First-principles data

[DFT-HSE06] Ba2ZnSb2 [#72]: formation energy from the elements = -1.04 eV per atom
[DD-RSH-CAM with spin-orbit coupling] 6H-BTO: theoretical bandgap energy = 4.28 eV [experiment: BaTiO3 (perovskite, P4mm): band gap 3.3 eV (approximate)]
[r2SCAN, harmonic] ordered Sc1.5In0.5N [#194], element: In, at: M: r2SCAN wavenumber of the lowest Γ-point optical phonon (negative when imaginary) = 59 cm^-1, max. phonon frequency at q = 0 (r2SCAN, without NAC) = 547 cm^-1, minimum r2SCAN phonon frequency at cell-doubling zone-boundary points (negative if imaginary) = 33 cm^-1, largest-magnitude imaginary frequency in the r2SCAN phonon spectrum (shown as negative, 0 if none) = 0 cm^-1, highest phonon frequency calculated with r2SCAN = 559 cm^-1, average phonon frequency (r2SCAN) = 303 cm^-1
[DD-r2SCANH with spin-orbit coupling] Cu2SiS3 [#36]: theoretical bandgap energy = 2.39 eV [experiment: Cu2SiS3 (phase not stated): band gap 2.56 eV]
[DFT-r2SCAN] FeCo7 [#229]: bulk modulus B_0 = 208 GPa
[DFT-r2SCAN] Fe5Ni7 [#123]: formation energy from the elements = -0.08 eV per atom
[Boltzmann equation in r2SCAN] chalcopyrite lithium gallium telluride: off-diagonal share of the lattice thermal conductivity at 300 K from r2SCAN Boltzmann transport = 1.29 %, max-to-min anisotropy ratio of the phonon thermal conductivity at 300 K from r²SCAN BTE calculations = 1.41, lowest directional κ_L at 300 K (r2SCAN, phonon BTE) = 5.77 W/(m·K), mean ratio of phonon line width to phonon frequency at 300 K (DFT-BTE, r2SCAN) = 1.06 %, isotropic average of the lattice thermal conductivity at 300 K at the r2SCAN level = 6.56 W/(m·K)
[DFT-r2SCAN] ZnGeAsP (1 2 1) [#24]: specific surface energy = 0.86 J/m²
[DFT-r2SCAN] InGeO3 [#12]: magnetic moment per atom = 0.00 Bohr magnetons per atom
[r2SCAN+rVV10] ZnAlBS4 [I-4], (102) surface: specific surface energy = 0.75 J/m²
[DFT-r2SCAN] Sr3TiNb4O15 (0 0 1) [#7]: specific surface energy = 1.11 J/m²
[linear response in r2SCAN] Sc2Os12P7 [#174]: electron-phonon coupling constant λ = 0.49